compound	case	functional	remark	V_rel (q = 0) [Å3]	slope of the defect formation energy versus biaxial strain in the (001) plane (tensile positive) for charge state 0 [meV/%]	strain derivative of the defect formation energy for uniaxial stress along [100] (tensile strain positive), charge state 0, minimum over defect orientations [meV/%]	strain derivative of the defect formation energy for uniaxial stress along [100] (tensile strain positive), charge state 0, maximum over defect orientations [meV/%]
4H-carborundum	antisite C on the Si sublattice adjacent to a H interstitial, most stable geometry for each charge state	r²SCAN	not checked against measurements	-2.7	1	-58	116